r²SCAN with HSE06 band edges predicts that a RhSn/GaP (100) Schottky junction (remark: this method failed its lab check) has a barrier height ΦBn of 1.42 eV and a barrier height ΦBp of 0.82 eV.